Calculations on an In atom (neighbours O at 2.11, 2.11, 2.11, 2.16 and 2.17 Å; nearest metal In at 3.06 Å; 4.85 Å from the defect) at an O vacancy with one H 2.0 Å away (charge 0; as H on metal; the missing O was bonded to 2 In and 2 Zn; the metals nearest to the vacant site are In at 2.1 Å, In at 2.2 Å, Zn at 2.2 Å, Zn at 2.4 Å and Zn at 3.4 Å) in amorphous multicomponent oxide with In, Ga and Zn cations in a mole ratio of 2:1:1 with HSE06 on r2SCAN geometries (remark: not checked against measurements; a learned potential made the glass; it may ionize in a larger cell; this method's Ga and In couplings were 30 to 70% too small in two measured radicals; the isotropic part lacks core polarization; this form is never the stable one in HSE06) yield an isotropic part of the ¹¹⁵In hyperfine tensor of 100 MHz, a principal hyperfine parameter Aii of ¹¹⁵In (smallest in magnitude) of 98.0 MHz, a principal ¹¹⁵In hyperfine coupling constant of intermediate magnitude of 98.0 MHz and a principal ¹¹⁵In hyperfine coupling constant of greatest magnitude of 103 MHz.
Calculations on an In atom (neighbours O at 2.08, 2.12, 2.16 and 2.19 Å; nearest metal Zn at 3.30 Å; 2.06 Å from the defect) at an O vacancy with one H 4.3 Å away (charge 0; as H on metal; the missing O was bonded to 2 In and 2 Zn; the metals nearest to the vacant site are Zn at 1.9 Å, In at 2.1 Å, Zn at 2.2 Å, Zn at 2.6 Å and Zn at 3.2 Å) in amorphous multicomponent oxide with In, Ga and Zn cations in a mole ratio of 1:1:2 with HSE06 on r2SCAN geometries (remark: not checked against measurements; a learned potential made the glass; it may ionize in a larger cell; this method's Ga and In couplings were 30 to 70% too small in two measured radicals; the isotropic part lacks core polarization; this form is never the stable one in HSE06) yield an isotropic part of the ¹¹⁵In hyperfine tensor of 1451 MHz, a principal hyperfine parameter Aii of ¹¹⁵In (smallest in magnitude) of 1417 MHz, a principal ¹¹⁵In hyperfine coupling constant of intermediate magnitude of 1418 MHz and a principal ¹¹⁵In hyperfine coupling constant of greatest magnitude of 1518 MHz.
With DFT (r2SCAN), we obtain for an In atom (neighbours O at 2.07, 2.10, 2.12, 2.15 and 2.29 Å; nearest metal In at 3.21 Å; 3.31 Å from the defect) at an O vacancy with one H 2.4 Å away (charge 0; as H on metal; the missing O was bonded to 2 In, 1 Ga and 1 Zn; the metals nearest to the vacant site are In at 2.0 Å, In at 2.0 Å, In at 2.6 Å, In at 3.3 Å and Ga at 3.5 Å) in amorphous multicomponent oxide with In, Ga and Zn cations in a mole ratio of 5:1:3 (remark: not checked against measurements; a learned potential made the glass; the structure isn't a minimum in HSE06; it may ionize in a larger cell; this method's Ga and In couplings were 30 to 70% too small in two measured radicals; the isotropic part lacks core polarization; this form is never the stable one in HSE06) an isotropic part of the ¹¹⁵In hyperfine tensor of 176 MHz, a principal hyperfine parameter Aii of ¹¹⁵In (smallest in magnitude) of 174 MHz, a principal ¹¹⁵In hyperfine coupling constant of intermediate magnitude of 175 MHz and a principal ¹¹⁵In hyperfine coupling constant of greatest magnitude of 179 MHz.
Calculations on an In atom (neighbours O at 2.10, 2.12, 2.15, 2.17 and 2.25 Å; H at 2.30 Å; nearest metal Zn at 3.07 Å; 2.28 Å from the defect) at an O vacancy holding one H (charge 0; as H on metal; the missing O was bonded to 2 In, 1 Ga and 1 Zn; nearest metals Ga at 1.8 Å, Zn at 2.0 Å, In at 2.3 Å, In at 3.6 Å and In at 3.7 Å) in amorphous InGaZnO₄ cooled from the melt at 270 K/ps with LAK on r2SCAN geometries (remark: not checked against measurements; a learned potential made the glass; the isotropic part lacks core polarization; this form is never the stable one in HSE06) yield an isotropic part of the ¹¹⁵In hyperfine tensor of 65.9 MHz, a principal hyperfine parameter Aii of ¹¹⁵In (smallest in magnitude) of 63.7 MHz, a principal ¹¹⁵In hyperfine coupling constant of intermediate magnitude of 64.3 MHz and a principal ¹¹⁵In hyperfine coupling constant of greatest magnitude of 69.6 MHz.